DFT results

Calculations on Cd2H3F (Pn-3m) with r2SCAN meta-GGA yield a direction-averaged optical dielectric constant of 6.227, a mean long-wavelength refractive index of 2.495 and a birefringence Δn (ne − no) of 0.000.